Calculations on the reaction Si-O + H2S → Si-SH + H-O of one molecule with one Si-O bond in organosilicate glass (SiCOH) with one methyl group to three Si (modelled as Si30C10O55H30) (at one 1.63 Å bond picked for a low product, with the attacked Si bonded to 3 O and 1 C, and the leaving O to 2 Si at an angle of 151° to the bond, in the product) with r2SCAN+rVV10 (remark: the glass is a bond-switching model) yield a distance from the attacked Si to the leaving O of 4.00 Å, a distance from the attacked Si to the molecule's S of 2.16 Å, a distance from the molecule's S to the transferred H of 2.34 Å and a distance from the leaving O to the transferred H of 0.97 Å.